1. InGaZnO4 quenched into the amorphous state at 3 K ps⁻¹, O atom (bonded to 1 In, 1 Ga and 2 Zn; 2.55 Å from the defect) at interstitial H (charge -1; as H on metal; nearest metals Zn at 1.8 Å, Zn at 2.0 Å, Ga at 2.0 Å, Ga at 2.8 Å and Zn at 3.1 Å): r2SCAN meta-GGA (remark: such values missed their lab check; a learned potential made the glass; usually not the lowest form at this charge) oxygen-17 quadrupolar coupling C_Q 1.97 MHz, EFG asymmetry parameter η 0.06